DFT results

1. ordered Zr0.5Ti0.5Si2 (space group Amm2), neutral titanium vacancy, simulation box of 30 atoms: r2SCAN+SOC density of electronic states g(E) within roughly 0.4 eV on either side of the Fermi level 0.240 states/eV per atom
2. Sn, (111)-oriented film, ca. 8 Å thick: PBEsol density of electronic states g(E) within roughly 0.2 eV on either side of the Fermi level 0.590 states/eV per atom
3. ScTaC2 (space group R-3m), (11-20) surface, 9.5 Å film: PBEsol surface energy 3.4 J/m²
4. TaHfC2 (space group R-3m): r2SCAN+rVV10 density of electronic states g(E) within roughly 0.4 eV on either side of the Fermi level 0.247 states/eV per atom
5. Ga3As2PO12 (space group C2): PBEsol G_VRH 22.56 GPa, modulus of elasticity (Hill average) 55.80 GPa, Γ-point frequency of the computational cell's topmost phonon branch 1118 cm^-1, GaPO4–GaAsO4 mixing energy (P3121 endmembers as reference) 1.039 meV per atom, ν_H 0.237, polycrystalline P-wave velocity 4.063 km s⁻¹
6. SiSn (space group P-6m2), (0001) surface, 14.1 Å film, hydrogen-capped: RPBE ionization potential (IP) 4.3 eV
7. Al2CO(11-20) (space group P-6m2), film 3.5 angstroms in thickness: PBE ionization potential (IP) 5.4 eV
8. Pd4Se(001) (space group P-421c), film 5.6 angstroms in thickness: LDA density of electronic states g(E) within roughly 0.2 eV on either side of the Fermi level 0.833 states/eV per atom
9. PtSeTe (space group Cm), Bi substituting for Te (site 1 of 3), 1 in 9: r²SCAN density of electronic states g(E) within roughly 0.4 eV on either side of the Fermi level 0.301 states/eV per atom
10. GeSi7 (space group R3), neutral Ge-on-Si antisite (site 2 of 3), 32-atom cell: r²SCAN density of electronic states g(E) within roughly 0.4 eV on either side of the Fermi level 0.095 states/eV per atom
11. InBi2SbTe3Se3 (space group Cm), atomically thin sheet, 1-layer: PBE+D3(BJ) (remark: doubtful) electron affinity 4.6 eV
12. BiSbI6 (space group P312), atomically thin sheet, 3-layer slab: LDA ionization potential (IP) 6.3 eV
13. Zn, (10-10)-oriented film, ca. 11 Å thick: MS2 E_vac − E_F 4.4 eV
14. ordered Si0.5Ge2.5N4 (space group I-4): LDA (remark: doubtful: it includes the strain energy of another functional's geometry) formation energy per atom -0.6 eV atom⁻¹
15. Cd3HgZnTe5 (space group Cm), (010) surface, 6.8 Å film: PBEsol electron affinity 3.8 eV
16. Al3As2P (space group Cmc21): revPBE bulk modulus 69 GPa